{"formula": "La4ZnPdN4", "sg": "Cmmm, no. 65", "xc": "DFT-LDA", "remark": "doubtful: it includes the strain energy of another functional's geometry", "formation energy [eV/atom]": -1.30}
{"formula": "Sr2RuSe4", "sg": "I4/mmm, no. 139", "xc": "GGA-PBEsol", "formation energy [eV/atom]": -0.99}
{"formula": "NbSnSe4", "sg": "C2/m", "xc": "rev-vdW-DF2", "formation energy [eV/atom]": -0.55}
{"formula": "C12H16Cl2AgN4O2", "sg": "P-1, no. 2", "xc": "HSE06+D3(BJ)", "remark": "doubtful: a missing or small moment may come from starting with too little spin, or none", "formation energy [eV/atom]": -0.17}